Calculated properties

Q: What does PBE0 give for Hf2ZrGeO8 [Cm, No. 8]?
A: The theoretical band gap is 6.1 eV.

Q: What does HSE06@PBE give for GeCP2H5I3 [Amm2, No. 38]?
A: The theoretical band gap is 1.6 eV.

Experiment gives Sb2O5 (phase not stated) a band gap of 3.0 eV (anodic passive film on the metal).
Q: What does DFT-HSE06 give for Sb2O5 [P21/c, No. 14]?
A: The theoretical band gap is 1.9 eV.

Q: What does GW (G0W0 from PBEsol) give for RbKTiCl6 [F-43m, No. 216] (-0.5% uniaxial strain along [001])?
A: The theoretical band gap is 4.7 eV.

Q: What does DFT-r2SCAN give for Ge2C [P3m1, No. 156]?
A: The theoretical band gap is 0.0 eV.

Q: What does DFT-PBEsol give for TiSnSe4 [Pmc21]?
A: The theoretical band gap is 0.0 eV.

Task: estimate the GW (G0W0 from PBEsol) result for ScGe2SbSe5 [P3m1, No. 156].
Answer: theoretical band gap 0.9 eV

Task: estimate the DFT-PBE result for AuO2 [Fm-3m, No. 225].
Answer: theoretical band gap 0.0 eV

Task: estimate the optB88-vdW result for AuCuSn2 [P3m1] (-2.4% biaxial strain in the (0001) plane).
Answer: theoretical band gap 0.0 eV

Task: estimate the r2SCAN+D3(BJ) result for VHfZrNbO8 [I-4, No. 82] (at 1.5 GPa).
Answer: theoretical band gap 0.8 eV

Task: estimate the DFT-PBEsol result for InVC2 [P3m1, No. 156] (+2% uniaxial strain along [0001], other dimensions held).
Answer: theoretical band gap 0.0 eV

Task: estimate the DFT-PBE result for Sc2InN3 [Immm, No. 71] (-2% uniaxial strain along [010]).
Answer: theoretical band gap 1.1 eV